[PBEsol] LaSrBaO3 (C2/c, no. 15): density of states within about 0.4 eV of the Fermi level = 0.259 states/eV per atom, energy of mixing from Ba2LaO3 and Sr2LaO3 in the Immm structure = 6.724 meV/atom
[r²SCAN] ZnCoY2 (Fm-3m, no. 225): formation energy = -0.16 eV per atom
[WC] Bi2ZnF8 (C2/m, no. 12), (010) surface plane, 3.7 Å slab: ionization energy = 7.49 eV
[LDA] Ga2La2Mg, (100) film, roughly 8 angstroms thick, using the ordered phase's crystallographic axes, outermost gallium atoms replaced by tin: work function = 3.26 eV
[optB86b-vdW] lithium azide (LiN3) (C2/m, no. 12), (010) surface plane, 9.9 Å slab: electron affinity = 2.04 eV
[rVV10] TaMo2VS8 (P-6m2, no. 187), neutral tantalum-on-molybdenum antisite defect, 36-atom cell, chemical potentials of the pure elements: formation energy = -0.51 eV
[r²SCAN] ZnSrSi (P6_3/mmc, no. 194), neutral carbon in an interstitial position, 24-atom cell, chemical potentials of the pure elements: formation energy = 2.46 eV
[r²SCAN] ZnPd4Sc5 (P4/mmm, no. 123), neutral zinc vacancy defect, 40-atom supercell: mean outward shift of the defect site's first shell of neighbours = -0.073 Å, largest shift of a host atom = 0.203 Å
[EAM (force field)] Ag6Al (R-3), (11-20) surface, 11.3 Å film: surface energy = 1.12 J/m²
[r²SCAN] W2K4OCl10 (Fmmm, no. 69), substitutional selenium on the chlorine site (3-fold site), 1/20 substitution: density of states within about 0.4 eV of the Fermi level = 0.518 states/eV per atom
[HSE06] ordered IrGa0.2Al0.8 (P4/mmm, no. 123), neutral iridium vacancy defect (site 1 of 3), 40-atom supercell: density of states within about 0.4 eV of the Fermi level = 0.148 states/eV per atom
[HSE06] Zn6TiSc2 (P6/mmm, no. 191): density of states within about 0.2 eV of the Fermi level = 0.386 states/eV per atom, spin polarisation near the Fermi level = 7.49 %, largest spin moment on one atom = 1.080 μB